* CHCCCH2CHCO* fragmentation step giving CHCH2CCCH* + CO* on an Rh(211) slab: harmonic transition-state theory on optB88-vdW//rev-vdW-DF2 (remark: the same calculation in rev-vdW-DF2 missed its lab check on barriers) log10 of the forward rate coefficient in s⁻¹ at 200 °C 8.8, log10 of the forward rate coefficient in s⁻¹ at 300 °C 9.6, log10 of the forward rate coefficient in s⁻¹ at 400 °C 10.1, common logarithm of the rate constant of the back reaction in s⁻¹ per site, at 300 °C and unit coverages 3.6
* the aqueous cleavage of the Si-Si bond of SiH(OSiH3)(SiH3)-SiH3 (a cluster model of silicon's native oxide) by OH⁻, 3 further explicit waters, etchant at 1 mol/L, associative path: PBE0-D3(BJ)/SMD//B3LYP-D4 (remark: this method missed its lab check; in ωB97M-V/SMD it lies below a neighboring minimum, so is no barrier from that side) Gibbs energy of activation for TS1 measured from the separated reactants (Si-O formation and H transfer, 25 °C) 37.0 kJ mol⁻¹
* intermediate in the aqueous cleavage of the B-N bond of B(OH)2-NHBH2 (a cluster model of boron nitride) by water, 3 further explicit waters, in pure water, associative path; at this point: adduct: ωB97M-V/SMD//B3LYP-D4 Wiberg index of the scissile B–N bond to the leaving group 0.78, IAO charge on the central B atom 0.87 e, partial charge on the leaving nitrogen from intrinsic atomic orbital analysis -0.81 e
* β-Si3N4(0001) with 6.0 Si-H/nm² and 6.0 NH/nm², (dimethylamino)trimethylsilane adsorbed, 1.50 nm² cell, gas at 10 Pa: transition-state theory on optB88-vdW//r2SCAN+rVV10 (remark: not checked against measurements) log10(θ) at adsorption-desorption equilibrium for the intact molecule, 250 °C, reactions ignored -7.4
* reaction SiHI(g) + e⁻ → SiH(g) + I⁻(g): B2GP-PLYP-D3(BJ)//ωB97X-D3(BJ) (remark: not checked against measurements) thermodynamic threshold energy at 0 K 0.07 eV
* H-passivated Si(100)-2×1 with each dimer atom bonded to one H, reaction Si-H* + Mo(MeCp)(CO)2(NO) → Si-Mo(CO)2(NO)* + MeCpH (Mo(MeCp)(CO)2(NO) = dicarbonyl(methylcyclopentadienyl)(nitrosyl)molybdenum), 1.18 nm² cell: r2SCAN+rVV10 length of the Mo-Si bond created by the reaction, measured in the product 2.59 Å
* one Na atom on free-standing monolayer 1H-MoTe2 with O in place of one Te of the upper face: RPBE on r2SCAN+rVV10 geometries (remark: not checked against measurements; a lower path may be missing) activation energy for passing through the sheet from above, starting from the landing site 4.11 eV, E_b(bottom→top) through the sheet, referenced to the landing site 3.62 eV
* gas-phase reaction InCl(OiPr)2 → In(OiPr)2 + Cl: a collision-limit estimate on ωB97M(2)//PBE0-D3(BJ) (remark: not checked against measurements) log10 k_∞ (s⁻¹), upper bound, 200 °C -24.5, log10 k_∞ (s⁻¹), upper bound, 300 °C -17.3, log10 k_∞ (s⁻¹), upper bound, 400 °C -12.2